Calculated properties

Formula & Symmetry & Case & Functional & Remark & Result \\
\hline
Na2MnS2 & Ibam & - & PBEsol & not the ground state & min. optical phonon freq. at Γ (imag. as negative) 62.80 1/cm \\
MnCoPd2 & C2/m & in the unit cell of MnCoNi2 & PBEsol & doubtful & average nearest-neighbor distance ⟨dNN⟩ 2.456 Å; mean bond length between the Pd site and its 12 nearest neighbours 2.479 Å \\
Zn8S5Se2Te & P3m1 & biaxially strained by -0.75% in the (0001) plane & PET-OMAD-S (machine-learned potential) & - & E(ε) − E(0) 1.035 meV atom⁻¹; direction-averaged in-plane stress σip (positive for tension) -1.066 GPa \\
Pd3Cu3Sn2 & Pmmm & in the unit cell of Ni3Cu3Sn2 & rev-vdW-DF2 & - & density of electronic states g(E) within roughly 0.2 eV on either side of the Fermi level 0.361 states/eV per atom \\